Computed values

Q: What does AMSET without the carriers' screening of phonons (r²SCAN's bands fitted to HSE06's, with spin-orbit coupling) give for triclinic Sr4SnN4 (P-1)?
A: The hole mobility at 600 K (AMSET) is 1 cm²/(V s), the peak thermoelectric power factor (PF) for holes calculated with AMSET at 600 K is 2.8 μW/(cm K²), the Seebeck coefficient calculated with AMSET at 600 K and a hole concentration of 10¹⁹ cm⁻³ is 508 μV/K, the dimensionless figure of merit at 600 K, optimized over hole concentration, for an assumed phonon thermal conductivity is 0.16, the AMSET hole mobility along the second-best axis at 600 K is 1 cm²/(V s) and the hole POP scattering rate at 600 K (undoped crystal) is 427.8 per ps.

Q: What does r²SCAN+rVV10 give for a (100)-oriented surface of tetragonal ordered BeTe0.6Se0.4 (I-4m2)?
A: The surface energy σ is 0.58 J/m².

Task: estimate the the Boltzmann equation for a metal (on r²SCAN's electron-phonon coupling, with PBEsol's spin-orbit correction) result for rhombohedral Zr3Ta2C5 (R-3m).
Answer: electron λ_mfp (300 K, r2SCAN, any SOC correction applied) 6.1 nm, r2SCAN electron-phonon resistivity at 300 K, SOC-corrected where applicable 23.66 μΩ-cm, line resistivity at 8 nm linewidth and 300 K (square cross-section, r2SCAN with any spin-orbit coupling correction) 43.0 μΩ-cm, Drude scattering time τ at 300 K 7.88 fs, ρ_max/ρ_min over directions (r2SCAN, SOC-corrected where applicable) 1.05 and phonon-limited resistivity at 300 K along the most conductive direction (r2SCAN, with any spin-orbit correction) 22.97 μΩ-cm

Q: What does r²SCAN+rVV10 give for Hf6PtC4 (Cmcm)?
A: The Λ at κ_cum/κL = 0.5 (r2SCAN phonon BTE, 300 K) is 50.5 nm, the four-phonon scattering rate of heat-carrying phonons normalized to their total rate at 300 K (Boltzmann equation, r2SCAN functional) is 4.7 % and the isotope effect P = κ_pure/κ_nat − 1 on the lattice thermal conductivity at 300 K in vdW-corrected r2SCAN is 5.73 %.